Simulation summary

| crystal | symmetry | method | remark | energy of mixing ΔE_mix (reference states: ZnCdTe₂ and HgCdTe₂, both in space group I4̄2d) [meV/atom] |
|---|---|---|---|---|
| ordered Zn₀.₂₅Hg₀.₂₅Cd₀.₅Te | C2 | Stillinger-Weber (force field) | - | 1.910 |
| ordered Zn₀.₁₂₅Hg₀.₃₇₅Cd₀.₅Te | C2 | PBEsol+D3(BJ) | doubtful: it includes the strain energy of another functional's geometry | 2.336 |